Computed values

1. Gd3Rh9Sn3Si2 (space group P-62m): PBE+U magnetization M 1.25 μB/atom
2. rhombohedral Co2PCl (space group #160), at 1 GPa: LDA (remark: doubtful: it relaxed to a cell whose proportions differ from the given one's by over 8%) magnetization M 0.30 μB/atom
3. CrMnB8 (space group C2/m), +1.5% biaxial strain in the (001) plane, other dimensions held: PBEsol magnetization M 0.05 μB/atom
4. orthorhombic LiLaVAs2 (space group #47), spins alternating (010) planes: WC magnetization M 0.00 μB/atom
5. monoclinic Co3NiGe2 (space group #6): PBEsol magnetization M 0.26 μB/atom
6. monoclinic Mg5CuO6 (space group #10): RPBE magnetization M 0.08 μB/atom
7. cubic Ta4FeTe4Se4 (space group #216): LDA (remark: not the ground state) magnetization M 0.31 μB/atom
8. cubic MgGd4Pt (space group #216): PBE+U magnetization M 5.07 μB/atom